* PY5 in R-3m: r²SCAN ΔEf -0.54 eV per atom
* InScTe2 in R3m: SG4 ΔEf -0.80 eV per atom
* Ir2LiSi in Fm-3m: SevenNet-0 (machine-learned potential) ΔEf -0.67 eV per atom
* Ag4Ba2GeSiZn2 in Pmn21, 2:2 superlattice: PBEsol ΔEf -0.21 eV per atom